crystal, space group, system, functional, remark, result
Hf2 Ir1 Si2, "C2/m, No. 12", under 6 GPa pressure, DFT (LDA), -, "near-Fermi-level density of states (DOS, window half-width ≈ 0.2 eV) 0.466 states/eV per atom"
Co1 N2 Ti1, "P3m1, No. 156", -, DFT-HSE06, "doubtful: a missing or small moment may come from starting with too little spin, or none", "near-Fermi-level density of states (DOS, window half-width ≈ 0.2 eV) 0.208 states/eV per atom; average v_F 5.132 10⁵ m/s"
Ni3 Pt4 W2, "C2/m, No. 12", under uniaxial strain of -1.2% in the [100] direction, DFT-HSE06, -, "near-Fermi-level density of states (DOS, window half-width ≈ 0.2 eV) 0.347 states/eV per atom"
Pd1 V5, "C2/m, No. 12", -0.75% (001) biaxial strain, DFT-HSE06, -, "near-Fermi-level density of states (DOS, window half-width ≈ 0.2 eV) 0.543 states/eV per atom; E_strained − E_unstrained 1.329 meV/atom; average in-plane stress (tensile positive) -2.399 GPa"
Al2 Ni3 Pd1 Ti2, "P3m1, No. 156", -, DFT (LDA), "doubtful: the average over energy may be far from the value at the Fermi level itself, and can even change the other way", "near-Fermi-level density of states (DOS, window half-width ≈ 0.2 eV) 0.726 states/eV per atom"
Fe6 Pd1 Pt1, "Fm-3m, No. 225", "[001] axis strained by +1.5%, remaining dimensions unchanged", DFT-PBEsol, -, "near-Fermi-level density of states (DOS, window half-width ≈ 0.2 eV) 1.090 states/eV per atom; degree of spin polarisation around E_F -63.24 %; largest local magnetic moment (spin contribution) 2.647 Bohr magnetons; MCA energy (positive for easy-axis anisotropy) -0.030 meV/atom; magnetocrystalline anisotropy constant K (K > 0 for an easy axis) -0.377 MJ/m³; orbital magnetic moment of the most magnetic element 0.073 Bohr magnetons"
rhombohedral perovskite LaCuO3, -, +1% (0001) biaxial strain, optB86b-vdW, -, "near-Fermi-level density of states (DOS, window half-width ≈ 0.2 eV) 0.279 states/eV per atom"
Ga3 Zn1, "P4/mmm, No. 123", "[110] axis strained by +1.5%, remaining dimensions unchanged", rMGGAC, "doubtful: the run may have ended in a false, metastable or unconverged electronic or spin state", "near-Fermi-level density of states (DOS, window half-width ≈ 0.2 eV) 0.373 states/eV per atom; average v_F 12.53 10⁵ m/s"